MS-PBEl gives the (11-20) YbAl2Si2 surface (space group No. 164) (thickness t = 16.5 Å) (remark: doubtful) a DOS within ~0.2 eV of E_F of 0.059 states/eV per atom.
DFT-r2SCAN gives neutral antisite Sn on the Hf sublattice (Sn(Hf)) (14-fold site) in Hf5Sn4 (space group No. 193) (hafnium-rich, 36 atoms/cell) a defect formation enthalpy ΔH_f of 3.0 eV.
rev-vdW-DF2 predicts that the (11-20) surface of Ca2MgIn6 (space group P-3m1) (9.6 Å film) has a work function of 4.0 eV.
DFT-PBEsol gives CdPb3Ta4O14 (space group R-3m) a volume per atom of 14 Å^3/atom.